Calculated properties

We ran ωB97X-D3(BJ) on gaseous Bi(OMe)2⁻ (singlet, anion of: dimethoxobismuth) and found that its zero-point vibrational energy (ZPVE) is 2.213 eV.